## rhombohedral KNbO3 in R3m, La substituting for K, 1 in 7
r2SCAN results
substitution energy: -3.31 eV